At the GLLB-SC level, ScIn2GaN4 [P3m1, #156] (+2.4% biaxial strain in (0001), no Poisson relaxation) shows a hole mass (harmonic mean over directions) of 0.796 m_e.
At the PBEsol level, ZnCdB4H16 [Cmm2] shows a hole mass (harmonic mean over directions) of 0.888 m_e.
According to r2SCAN, a nanosheet of BiSc3Se3Te3 has a hole mass (harmonic mean over directions) of 0.414 m_e.
According to TASK, KLaO2 [R-3m, #166] ((10-10) in-plane biaxial strain of +2.4%) has a hole mass (harmonic mean over directions) of 1.802 m_e.
At the PBE+D3(BJ) level, ordered SnS0.5Se1.5 [P-3m1, #164] ((0001) in-plane biaxial strain of +1.5%) (remark: doubtful) shows a hole mass (harmonic mean over directions) of 0.613 m_e.
At the GLLB-SC level, Sr2SnS4 [Ama2, #40] (-2% uniaxial strain parallel to [100]) (remark: doubtful) shows a hole mass (harmonic mean over directions) of 1.012 m_e.
At the PBE level, CaSnSe2 [R-3m] (+0.75% biaxial strain in the (11-20) plane) shows a hole mass (harmonic mean over directions) of 0.276 m_e, an energy relative to the unstrained cell of 0.837 meV/atom and a mean in-plane stress, positive in tension of 0.677 GPa.
According to LDA, rock-salt RbBr has a hole mass (harmonic mean over directions) of 1.121 m_e.
At the r2SCAN level, SrCaSi [Pnma, #62] ((001) in-plane biaxial strain of +1%) shows a hole mass (harmonic mean over directions) of 0.494 m_e, an energy relative to the unstrained cell of 1.153 meV/atom and a mean in-plane stress, positive in tension of 0.645 GPa.
At the GLLB-SC level, RbLiTa2O6 [R32, #155] (pressure: 5 GPa) shows a hole mass (harmonic mean over directions) of 2.105 m_e.
At the LAK level, CaMg2PBi [P3m1, #156] shows a hole mass (harmonic mean over directions) of 0.227 m_e.
According to PBEsol, MgZn2O3 [Cm, #8] (+3.6% biaxial strain in (100), no Poisson relaxation) has a hole mass (harmonic mean over directions) of 0.652 m_e, an energy relative to the unstrained cell of 26.47 meV/atom and a mean in-plane stress, positive in tension of 9.540 GPa.
According to PBEsol, ScAlO3 [R3, #146] ((0001) in-plane biaxial strain of -0.5%) (remark: doubtful) has a hole mass (harmonic mean over directions) of 3.416 m_e.
At the PBE level, YGe2TaO6 [Fm-3m, #225] (lattice fixed to that of ScGe2TaO6) (remark: doubtful) shows a hole mass (harmonic mean over directions) of 0.482 m_e.
At the mBJ level, ordered Ba0.5Sr0.5F2 [P4/mmm, #123] (remark: doubtful) shows a hole mass (harmonic mean over directions) of 4.235 m_e.
According to PBEsol, SiO2 [Fddd, #70] (+2.4% uniaxial strain parallel to [001]) has a hole mass (harmonic mean over directions) of 1.984 m_e, an energy relative to the unstrained cell of 2.228 meV/atom and a uniaxial stress, positive in tension of 2.308 GPa.